First-principles data

Formula  Symmetry  Case  Theory  Remark  Formation energy [eV]
NbO-type molybdenum mononitride  -  Va$_{N}^{×}$, 24-atom cell, Mo-rich  r2SCAN+SOC  -  1.81
In$_3$AlSb$_4$ (indium aluminum antimonide)  No. 2  H$_{i}^{×}$, 32-atom cell, from the pure elements  vdW-DF3-opt2  doubtful: it includes the strain energy of another functional's geometry  0.74
Mg5Ag6Al  C2/m  neutral Mg vacancy (site 1 of 3), 24-atom cell, from the pure elements  SevenNet-l3i5 (machine-learned potential)  -  1.00
Ni5Sn  R32  neutral Ni vacancy (next to 9 Ni and 3 Sn), 24-atom cell, Ni-rich  DFT (PBEsol)  -  0.81
WCu$_4$ intermetallic  No. 6  Va$_{Cu}^{×}$ (next to 8 Cu and 2 W), 30-atom cell, Cu-rich  hybrid DFT (HSE06)  doubtful: it includes the strain energy of another functional's geometry  0.03
CsClF$_2$  No. 58  Va$_{Cl}^{×}$, 32-atom cell, from the pure elements  hybrid DFT (HSE06)  doubtful: it includes the strain energy of another functional's geometry  2.42
NiAgCu$_2$Al$_6$ intermetallic  No. 8  Va$_{Al}^{×}$ (site 5 of 6), 30-atom cell, from the pure elements  vdW-DF2  doubtful: it includes the strain energy of another functional's geometry  -0.17
Sc$_5$CN$_4$  No. 87  Va$_{N}^{×}$, 30-atom cell, from the pure elements  DFT (r2SCAN)  doubtful  1.93
La$_2$PdCu$_3$ intermetallic  No. 69  Va$_{Pd}^{×}$, 36-atom cell, from the pure elements  DFT (PBEsol)  -  1.86
YScAgCu intermetallic  No. 99  Va$_{Sc}^{×}$, 32-atom cell, from the pure elements  DFT (LDA)  doubtful: it includes the strain energy of another functional's geometry  1.65
GaAlSb$_2$ (gallium aluminum antimonide)  No. 160  Va$_{Sb}^{×}$ (next to 4 Al), 32-atom cell, from the pure elements  DFT (PBEsol)  -  3.20
Ca$_3$Cu$_7$Ga$_2$ intermetallic  No. 12  Cu$_{Ga}^{×}$, 36-atom cell, from the pure elements  DFT (r2SCAN)  -  0.54
Al3As2Sb  P1  neutral As vacancy (site 1 of 4), 24-atom cell, from the pure elements  DFT (LDA)  doubtful: it includes the strain energy of another functional's geometry  3.74
Ta$_5$Ti$_3$C$_8$ (tantalum titanium carbide)  No. 12  Va$_{C}^{×}$ (site 2 of 3), 32-atom cell, from the pure elements  DFT (r2SCAN)  -  0.95
LiMoS$_2$ (lithium molybdenum sulfide)  No. 2  S$_{Li}^{×}$ (site 2 of 2), 32-atom cell, from the pure elements  DFT (r2SCAN)  -  3.61
WNi2  P6/mmm  neutral W vacancy, 36-atom cell, Ni-rich  r2SCAN+rVV10  -  3.81
sodium strontium orthoborate  No. 14  Va$_{Sr}^{×}$, 48-atom cell, from the pure elements  DFT (PBEsol)  -  8.20
Cu2CoSiO5  C2/m  neutral Si-on-Co antisite, 36-atom cell, from the pure elements  DFT (r2SCAN)  -  -2.11
MgCdZn$_4$S$_6$ (magnesium cadmium zinc sulfide)  No. 146  Va$_{Cd}^{×}$, 48-atom cell, from the pure elements  r2SCAN+rVV10  -  4.48
Cu2HgSnSe3Te  Cm  neutral Se vacancy (site 2 of 2), 32-atom cell, from the pure elements  DFT (PBEsol)  -  1.44
Mg$_3$Rh$_2$PdIn$_3$ intermetallic  No. 189  Mg$_{In}^{×}$, 27-atom cell, from the pure elements  SevenNet-0 (machine-learned potential)  -  -0.06
Y$_3$Pd$_3$Ag$_2$ intermetallic  No. 193  Y$_{Pd}^{×}$, 32-atom cell, from the pure elements  hybrid DFT (HSE06)  doubtful: it includes the strain energy of another functional's geometry  2.36
SrY3Zn4  P4/mmm  neutral Sr-on-Y antisite (site 1 of 3), 32-atom cell, from the pure elements  SevenNet-l3i5 (machine-learned potential)  -  0.53
Hf$_2$SiAsTe$_2$  -  Hf$_{Te}^{×}$ in a sheet, 54-atom cell, from the pure elements  AM05  doubtful: it includes the strain energy of another functional's geometry  4.91
In$_3$Ga$_5$P$_8$ (indium gallium phosphide)  No. 8  Ga$_{i}^{×}$, 48-atom cell, from the pure elements  DFT (PBEsol)  -  2.85
In$_2$GaP$_3$ (indium gallium phosphide)  No. 31  O$_{i}^{×}$, 24-atom cell, from the pure elements  hybrid DFT (HSE06)  doubtful: it includes the strain energy of another functional's geometry  -1.45
Sn$_2$PbSSe$_2$  No. 139  Va$_{S}^{×}$, 30-atom cell, from the pure elements  DFT (PBEsol)  -  2.18
AlIn$_4$P$_2$As$_3$  No. 8  Al$_{P}^{×}$ (next to 1 Al and 3 In), 30-atom cell, from the pure elements  DFT (LDA)  doubtful: it includes the strain energy of another functional's geometry  2.57
Ta$_2$SnSe$_4$ (tantalum tin selenide)  No. 8  Va$_{Se}^{×}$ (3-fold site), 35-atom cell, from the pure elements  DFT (PBEsol)  -  2.52
Ni$_4$CuIn intermetallic  No. 216  Va$_{Ni}^{×}$, 24-atom cell, from the pure elements  DFT (LDA)  doubtful: it includes the strain energy of another functional's geometry  1.22
HfZrCu$_2$Sn$_4$ intermetallic  No. 99  Zr$_{Cu}^{×}$, 32-atom cell, from the pure elements  DFT (PBEsol)  doubtful  0.79
Nb$_2$Hf$_2$CN$_3$  No. 123  Va$_{C}^{×}$, 32-atom cell, from the pure elements  MACE-MPA-0 (machine-learned potential)  -  0.97